[PBEsol] (010)-oriented Cu₂SbTe₃ surface (space group Cc), slab thickness = 22.0 Å: computed band gap E_g = 0.00 eV
[TASK] (100)-oriented BeCdSe₂ surface (space group Pna2₁), slab thickness = 6.7 Å: computed band gap E_g = 3.33 eV
[vdW-DF] (010)-oriented VInF₃ surface (space group C2/m), slab thickness = 8.0 Å: computed band gap E_g = 0.00 eV
[HISS] (0001)-oriented MgCoO₃ surface (space group R3̄), slab thickness = 9.0 Å: computed band gap E_g = 3.59 eV
[HSE06] USiSe (space group I4/mmm): computed band gap E_g = 0.00 eV
[r²SCAN] FeCo4Ni8 (space group C2/m), (100) surface, 3.9 Å film: computed band gap E_g = 0.00 eV
[HSE06] (100)-oriented In₂AlAsSb₂ surface (space group I4̄m2), slab thickness = 4.4 Å: computed band gap E_g = 1.56 eV
[HSE06] (010)-oriented FrSeO₂F surface (space group P2₁/m), slab thickness = 9.9 Å: computed band gap E_g = 5.02 eV